DFT results

Compound & Case & Functional & Remark & Minimum segregation energy over all sites, relative to a substitutional site in bulk Al$_3$Sc (negative if bound) [eV] \\
\hline
Cl substituting for Al at the Σ5 (210)[001] symmetric tilt grain boundary in L1_2-Al$_3$Sc & A = 1.12 nm² per solute & DFT (r2SCAN) & not checked against measurements & -1.52 \\